With r²SCAN, we obtain for Cu2CrSiO5 [P4/nmm, no. 129] a magnetic moment of 0.2 Bohr magnetons per atom.

Calculations on orthorhombic Ba$_2$La$_2$Ni$_4$O$_{11}$ [Cmmm] with PBE+U yield a magnetic moment of 0.2 Bohr magnetons per atom.